When cubic BaPbO3 (Pm-3m) is calculated with r2SCAN meta-GGA, the density of electronic states at εF is 0.096 per eV per atom. We ran r2SCAN meta-GGA on Ti3WN4 (Pm-3m) and found that its density of electronic states at εF is 0.49 per eV per atom. We ran r2SCAN meta-GGA on SrCaSn6 (P4/mmm) and found that its density of electronic states at εF is 0.24 per eV per atom. When HfZr3N (Cm) is calculated with r2SCAN meta-GGA, the density of electronic states at εF is 0.41 per eV per atom. When Sc5Pt6Al (Immm) is calculated with r2SCAN meta-GGA, the density of electronic states at εF is 0.48 per eV per atom. We ran r2SCAN meta-GGA on Sc3CoNi2 (Cmmm) and found that its density of electronic states at εF is 0.50 per eV per atom. We ran r2SCAN meta-GGA on La2MgPt4Si3 (P-4m2) and found that its density of electronic states at εF is 0.40 per eV per atom. We ran r2SCAN+rVV10 on SnGeTe3 (P-31m) and found that its density of electronic states at εF is 0.43 per eV per atom. We ran r2SCAN meta-GGA on AcCoGeH (P4/nmm) and found that its density of electronic states at εF is 0.40 per eV per atom. We ran r2SCAN meta-GGA on SrAu2Zn3 (P6/mmm) and found that its density of electronic states at εF is 0.41 per eV per atom. When Mg2RhIr2Zn5 (P4/mbm) is calculated with r2SCAN meta-GGA, the density of electronic states at εF is 0.34 per eV per atom. When Y4CuSn8 (Pmm2) is calculated with r2SCAN meta-GGA, the density of electronic states at εF is 0.36 per eV per atom. When Sr3Ge4 (Immm) is calculated with r2SCAN meta-GGA, the density of electronic states at εF is 0.40 per eV per atom. We ran r2SCAN meta-GGA on Sc6P2S3 (C2/m) and found that its density of electronic states at εF is 0.46 per eV per atom. When Ba5Ag6 (Cmmm) is calculated with r2SCAN meta-GGA, the density of electronic states at εF is 0.61 per eV per atom. We ran r2SCAN meta-GGA on TaW (Cm) and found that its density of electronic states at εF is 0.69 per eV per atom. When Pd9PtAu2 (P4/mmm) is calculated with r2SCAN meta-GGA, the density of electronic states at εF is 1.26 per eV per atom. We ran r2SCAN meta-GGA on Ba3Ga4Ge4 (C2/m) and found that its density of electronic states at εF is 0.26 per eV per atom. When Y5Sb4S (I4/m) is calculated with r2SCAN+rVV10, the density of electronic states at εF is 0.21 per eV per atom. We ran r2SCAN meta-GGA on Sr2Au4In3Ga (P-4m2) and found that its density of electronic states at εF is 0.43 per eV per atom. When MnCoRuZn (F-43m) is calculated with r2SCAN meta-GGA, the density of electronic states at εF is 0.82 per eV per atom. We ran r2SCAN meta-GGA on Ru5Al4Sn (P4/mmm) and found that its density of electronic states at εF is 0.67 per eV per atom. When La2Ni4InGe3 (P-4m2) is calculated with r2SCAN meta-GGA, the density of electronic states at εF is 0.68 per eV per atom. We ran r2SCAN meta-GGA on Pd2PtCu5 (I4/mmm) and found that its density of electronic states at εF is 0.25 per eV per atom.